{"compound": "TiAl", "space_group": "P4/mmm, #123", "system": "point defect Heᵢ, He at its preferred site, with 1 Ti and 4 Al in its coordination shell", "method": "r²SCAN", "remark": "run without spin, though r2SCAN would give the crystal moments", "shortest He-Ti distance [Å]": 1.71, "shortest He-Al distance [Å]": 2.20, "distance of He from the nearest ideal Ti site [Å]": 1.57}